FrLiCm2O4 in Cmcm | r²SCAN | separation of the two highest valence bands in the VBM spin channel: 0.00 eV
Cs₂MnZrS₄ in Fddd | r2SCAN+rVV10 | separation of the two highest valence bands in the VBM spin channel: 0.00 eV
Li3FeIrO5 in P-1 | r2SCAN+U | separation of the two highest valence bands in the VBM spin channel: 0.11 eV
K₂Cu(C₂O₄)₂·4H₂O in P2₁/c | r2SCAN+rVV10 | separation of the two highest valence bands in the VBM spin channel: 0.00 eV | ΔE to VB top of opposite spin: 0.52 eV